Simulation summary

Pd3Co2CuIn6 (R-3) by hybrid DFT (HSE06) => volume 18.9 Å³/atom